First-principles data

LiVTeO6 [P-31c] by HSE06 → calculated minimum direct band gap 3.00 eV, calculated energy gap including spin-orbit interaction 2.84 eV, calculated lowest direct energy gap with spin–orbit effects 3.00 eV